Q: What does HSE06 on r2SCAN geometries give for a Zn atom (bonded to 4 O; 3.63 Å from the defect) at an O vacancy holding one H (charge -1; as H on metal; the missing O was bonded to 1 Ga and 2 Zn; nearest metals Ga at 1.6 Å, Zn at 2.4 Å, Zn at 2.8 Å, Zn at 3.3 Å and Ga at 3.3 Å) in amorphous InGaZnO4 of low density (5.53 g/cm³) (remark: such values missed their lab check; a learned potential made the glass; metals trap two of the electrons, and in HSE06 such forms are almost never as stable as charge +1)?
A: The C_Q(⁶⁷Zn) is 23.9 MHz.